Calculated properties

Crystal  Symmetry  experimental value  Method  Result
triclinic Sr24Hf5VO36  P-1  -  r2SCAN0  mass per unit volume 5.96 g cm⁻³; signed distance to the hull of all other phases (positive above) 70 meV per atom
orthorhombic SrInBi  Pnma  -  r2SCAN+rVV10  mass per unit volume 6.57 g cm⁻³; signed distance to the hull of all other phases (positive above) 15 meV per atom; cohesive energy per atom 3.10 eV atom⁻¹; DOS(E_F) 0.16 per eV per atom
trigonal K2Pt2Ge  P-3m1  -  optB86b-vdW  mass per unit volume 5.52 g cm⁻³; signed distance to the hull of all other phases (positive above) 89 meV per atom; DOS(E_F) 0.45 per eV per atom
α-Li3BN2  -  Li3BN2 (α, tetragonal, P42212): density 1.747 g/cm³ (calculated from X-ray cell)  r2SCAN+rVV10  mass per unit volume 1.80 g cm⁻³; signed distance to the hull of all other phases (positive above) -201 meV per atom; cohesive energy per atom 4.44 eV atom⁻¹
cubic Be15CoS16  I-43m  -  r²SCAN  mass per unit volume 2.49 g cm⁻³; signed distance to the hull of all other phases (positive above) 11 meV per atom; cohesive energy per atom 4.56 eV atom⁻¹
tetragonal SrPdGe3  I4mm  -  r²SCAN  mass per unit volume 6.62 g cm⁻³; signed distance to the hull of all other phases (positive above) -15 meV per atom; cohesive energy per atom 4.07 eV atom⁻¹; DOS(E_F) 0.34 per eV per atom
cubic ZrNi4Ir  F-43m  -  r²SCAN  mass per unit volume 11.41 g cm⁻³; signed distance to the hull of all other phases (positive above) -9 meV per atom; cohesive energy per atom 5.63 eV atom⁻¹; DOS(E_F) 0.69 per eV per atom
triclinic Mo11NiSi24  P1  -  r²SCAN  mass per unit volume 6.21 g cm⁻³; signed distance to the hull of all other phases (positive above) 90 meV per atom; cohesive energy per atom 5.33 eV atom⁻¹